{"formula": "Tb4Bi3", "sg": "I-43d", "xc": "PBEsol, Reuss's bound at 300 K", "Reuss bulk modulus at 300 K by PBEsol [GPa]": 62.6}